First-principles data

Crystal  Symmetry  Case  Functional  Remark  Result
Pt2P3N  No. 4  -  PET-OMAD-S (machine-learned potential)  -  ΔHf -0.46 eV atom⁻¹
intermetallic Fe2Ni3Pt  No. 123  -  DFT-PBEsol  -  K0 226 GPa
HfNi2Si2  I4/mmm  -  r2SCAN+rVV10  -  average volume per atom 13.2 Å³/atom
Co2CaSiSb  No. 107  -  r2SCAN+rVV10  -  electronic DOS in a window of about ±0.2 eV centered on the Fermi energy 0.525 states/eV per atom
ilmenite-type ZnSnO3  R-3  -  rigid-ion Morse (force field)  without LO-TO splitting  maximum zone-center phonon frequency (no LO-TO splitting) 756 cm-1
Ba4CdTe5  I4/mmm  on the lattice of Ba4SrTe5  DFT-HSE06  -  theoretical lowest direct band-gap energy E_dir 1.388 eV
indium gallium nitride In2GaN3  No. 44  -  DFT-HSE06  -  theoretical lowest direct band-gap energy E_dir 1.053 eV
copper scandium selenide CuScSe2  No. 122  -  r2SCAN+SOC  -  electron effective mass m* 1.09 m₀
NiAs-type BaO  P63/mmc  +1% biaxial strain in the (10-10) plane  AM05  -  strain energy Es 1.786 meV atom⁻¹; direction-averaged in-plane stress σip (positive for tension) 1.379 GPa
lanthanum nickel copper carbide La2NiCuC  No. 123  on the lattice of La2NiZnC  r2SCAN+rVV10  -  electronic DOS in a window of about ±0.2 eV centered on the Fermi energy 0.795 states/eV per atom; maximum local spin moment 0.000 Bohr magnetons
YK2O6I  No. 225  +3% biaxial strain in the (001) plane  DFT-HSE06  -  theoretical VBM–CBM gap 3.99 eV
intermetallic Sc3Ir2In  No. 123  -  HISS  without LO-TO splitting  maximum zone-center phonon frequency (no LO-TO splitting) 355 cm-1